We ran HSE06 (partly with r²SCAN force constants) + T-matrix and Boltzmann transport on interstitial W in C [Fd-3m] (neutral, 1e20 defects/cm³) (remark: the same calculation in r2SCAN missed its lab check; from a small supercell, whose images affect the defect strongly) and found that its mean phonon-defect scattering rate from the force-constant change alone (4 THz) is 0.42 ns⁻¹, its mean phonon-defect scattering rate from the force-constant change alone (6 THz) is 2.1 ns⁻¹, its mean phonon-defect scattering rate from the force-constant change alone (8 THz) is 7.1 ns⁻¹, its mean phonon-defect scattering rate from the force-constant change alone (12 THz) is 48 ns⁻¹, its mean phonon-defect scattering rate from the force-constant change alone (16 THz) is 210 ns⁻¹ and its mean phonon-defect scattering rate from the force-constant change alone (24 THz) is 160 ns⁻¹.
We ran DFT (PBEsol) on CaTiO3 (perovskite, 8 f.u. cell, 6 Sn in place of Ti) (one quasi-random cell, stress-free, space group P21, pseudocubic axes a ≤ b ≤ c) (remark: the same calculation in r2SCAN+rVV10 missed its lab check) and found that its soft-mode frequency along a is 195 cm-1, its soft-mode frequency along b is 115 cm-1, its soft-mode frequency along c is 201 cm-1, its soft-mode share of the ionic permittivity along a is 0.12, its soft-mode share of the ionic permittivity along b is 0.20 and its soft-mode share of the ionic permittivity along c is 0.16.
We ran r²SCAN+rVV10 on Sb_W defect in a free-standing 2H-WS2 monolayer (remark: such values missed their lab check) and found that its transition level above valence band (+1/0) is -0.02 eV, its transition level below conduction band (+1/0) is 1.99 eV, its transition level relative to the vacuum level (+1/0) is -5.97 eV, its transition level above valence band (0/-1) is 0.93 eV, its transition level below conduction band (0/-1) is 1.05 eV and its transition level relative to the vacuum level (0/-1) is -5.02 eV.
When tetragonal (P42/nmc) ZrO2 with La on 12.5% of the cation sites and compensating vacancies on 3.12% of the O sites (clamped to the polar phase's (001) plane at 0% biaxial strain, in its own lowest orientation, one quasi-random Zr28La4O62 cell) is calculated with DFT (PBEsol) (remark: the same calculation in r2SCAN+rVV10 missed its lab check; the tetragonal cell is distorted, and is tetragonal only on average; functionals disagree widely), the mean static permittivity (at fixed strain) is 45.0, the static permittivity normal to the film (at fixed strain, with its fourfold axis in the film's plane) is 50.0, the lowest principal static permittivity (at fixed strain) is 26.0, the middle principal static permittivity (at fixed strain) is 39.9 and the highest principal static permittivity (at fixed strain) is 68.9.
When the reaction SiMe2(tBu)(NMe2) → C8H20NSi* + H* (by C-H scission, with the H going to the surface's N; SiMe2(tBu)(NMe2) = (tert-butyl)(dimethylamino)dimethylsilane) on clean TiN(100) surface (1.16 nm² cell, gas at 10 Pa) is calculated with transition-state theory on rev-vdW-DF2//r²SCAN+rVV10 (remark: this method missed its lab check on sticking probabilities; the product can fall back, so it assumes a further step that takes 1 s; with estimated vibrations), the log10 of the net rate per site in s⁻¹, ignoring competing reactions (150 °C) is -16.2, the log10 of the net rate per site in s⁻¹, ignoring competing reactions (250 °C) is -16.0, the log10 of the net rate per site in s⁻¹, ignoring competing reactions (350 °C) is -15.8 and the log10 of the net rate per site in s⁻¹, ignoring competing reactions (450 °C) is -15.7.
We ran r2SCAN meta-GGA on Mo(i) in 4H-carborundum [P6_3mc] (net spin 1 μB at charge +1 and 0 μB at charge 0) (remark: such values missed their lab check) and found that its relaxation energy (charge +1, from the geometry of charge 0) is 0.39 eV, its Huang Rhys factor (charge +1, from the geometry of charge 0) is 7.6, its effective phonon energy (charge +1, along the +1/0 configuration coordinate) is 43 meV, its relaxation energy (charge 0, from the geometry of charge +1) is 0.36 eV, its Huang Rhys factor (charge 0, from the geometry of charge +1) is 6.5 and its effective phonon energy (charge 0, along the +1/0 configuration coordinate) is 46 meV.
We ran HSE06 on r²SCAN geometries on a Ga atom (neighbours O at 1.86, 1.89 and 1.93 Å; nearest metal Zn at 2.80 Å; 1.69 Å from the defect) with the most spin in its sphere at an O vacancy (charge +1; the missing O was bonded to 3 Ga; nearest metals Ga at 1.7 Å, Ga at 2.4 Å, Zn at 3.3 Å, Zn at 3.4 Å and Ga at 3.5 Å) in amorphous GaZnO_x (Ga/Zn = 2/1) (remark: a learned potential made the glass; this form is never the stable one in HSE06) and found that its net s spin on the atom (in its PAW sphere) is 0.170 electrons, its net p spin on the atom (in its PAW sphere) is 0.120 electrons and its net d spin on the atom (in its PAW sphere) is 0.006 electrons.
When an isolated pair of neutral K and Hf atoms (lowest electronic state found, head-on collision, by centre-of-mass energy) is calculated with scalar-relativistic Hartree-Fock (remark: not checked against measurements; lacks spin-orbit coupling, which matters here), the distance of closest approach (at 1 eV) is 2.689 Å, the distance of closest approach (at 3 eV) is 2.226 Å, the distance of closest approach (at 10 eV) is 1.790 Å, the distance of closest approach (at 30 eV) is 1.447 Å and the distance of closest approach (at 100 eV) is 1.105 Å.
When an O atom (bonded to 2 Ga and 1 Zn; 3.13 Å from the defect) at interstitial H (charge -1; as H on metal; nearest metals Ga at 1.5 Å, Ga at 2.0 Å, Ga at 3.2 Å, Zn at 3.3 Å and Ga at 3.6 Å) in amorphous GaZnO_x (Ga/Zn = 5/1) is calculated with r2SCAN meta-GGA (remark: not checked against measurements; a learned potential made the glass; usually not the lowest form at this charge; includes a lasting rearrangement of the glass; without the cell's charged background, about 0.2 eV higher per unit of positive charge; with the core hole its sign may differ), the initial-state O 1s binding-energy shift (relative to its element's mean in the defect-free film) is -0.12 eV and the initial-state O 1s binding-energy shift (relative to the same atom without the defect) is -0.11 eV.
When a neutral Si atom on Ga's site in clean GaN(0001)-2×2 with Ga adatoms (1.05 nm² cell) is calculated with r²SCAN+rVV10 (remark: the polar slab has an unscreened field), the Bader charge of the Si atom (in an adatom's place) is -0.20 e, the Bader charge of the Si atom (in the top atomic layer (a site that bears an adatom)) is 2.17 e, the Bader charge of the Si atom (in the top atomic layer (a threefold site)) is 2.34 e, the Bader charge of the Si atom (in the third atomic layer) is 3.14 e and the Bader charge of the Si atom (in the fifth atomic layer) is 3.14 e.
When an O atom (neighbours Ga at 1.89 Å (which has 4 O), Ga at 2.11 Å (5 O), In at 2.16 Å (5 O), Zn at 2.17 Å (4 O); 1.68 Å from the defect) at an O vacancy (charge +2; the missing O was bonded to 1 In, 1 Ga and 1 Zn; nearest metals Zn at 2.0 Å, Ga at 2.5 Å, In at 2.5 Å, Zn at 3.2 Å and Ga at 3.6 Å) in amorphous In-Ga-Zn oxide (In:Ga:Zn = 4:2:3) is calculated with LAK ΔSCF on r²SCAN geometries (remark: not checked against measurements; a learned potential made the glass; without the cell's charged background, about 0.2 eV higher per unit of positive charge), the core-level O 1s binding-energy shift (relative to its element's mean in the defect-free film) is 1.36 eV.
When MeC(NMe)2* + H2O2* → MeC(NMe)(NHMe)* + OOH* on Rh(111) (HMe-amd: N,N'-dimethylacetamidine, Me-amd: N,N'-dimethylacetamidinate) is calculated with r²SCAN+rVV10//rev-vdW-DF2 (remark: the same calculation in rev-vdW-DF2 missed its lab check; the slab's lower magnetic state isn't used; further bonds break past the saddle; the top lies below the separated reactants or products), the activation barrier from the separately adsorbed reactants is -0.03 eV.